aqueous-phase [Cu(OH)4]−, four-coordinate square planar, total spin 0 | ωB97M-V/SMD//B3LYP-D4 with no outer waters | Wiberg bond order of the Cu–hydroxide bond 0.38